Ta on Ti sites of the (011) twin boundary in the C54 polymorph of TiSi2, solute loading 0.88 atoms nm⁻², a the shortest axis, c the longest / GGA-PBEsol (remark: not checked against measurements; the solute's site lies off the boundary plane) / segregation energy from the same sort of site in bulk TiSi2 (negative if bound) (most stable site) 0.07 eV